{"compound": "gaseous AlH(NH2)", "system": "name: amidohydridoaluminium", "method": "binary-encounter-Bethe (BEB) theory on Hartree-Fock orbitals with an ωB97M-V threshold", "remark": "this method missed its lab check", "peak electron-impact TICS [Å²]": 6.50}
{"compound": "gaseous Rh(NO)", "system": "name: nitrosylrhodium", "method": "binary-encounter-Bethe (BEB) theory on G0W0 levels//ωB97X-D3(BJ)", "remark": "not checked against measurements", "peak electron-impact TICS [Å²]": 11.2, "electron energy at the peak of the ionisation cross section [eV]": 78}
{"compound": "gaseous Ti(SH)2", "system": "name: bis(sulfanyl)titanium", "method": "binary-encounter-Bethe (BEB) theory on G0W0 levels//ωB97X-D3(BJ)", "remark": "not checked against measurements", "peak electron-impact TICS [Å²]": 13.3, "electron energy at the peak of the ionisation cross section [eV]": 61}
{"compound": "gaseous TaF5", "system": "name: tantalum pentafluoride", "method": "binary-encounter-Bethe (BEB) theory on G0W0 levels//ωB97X-D3(BJ)", "remark": "not checked against measurements", "peak electron-impact TICS [Å²]": 9.39, "electron energy at the peak of the ionisation cross section [eV]": 118}